Calculated properties

Crystal & Space group & Theory & Re(ε) at 633 nm & Optical dielectric constant (imaginary part, 633 nm) \\
\hline
BaAgAlSn$_{2}$ & I$\bar{4}$m2 & r2SCAN & 4.4 & 24 \\
ScRhAu$_{2}$ & P4/mmm & r2SCAN & 1.1 & 40 \\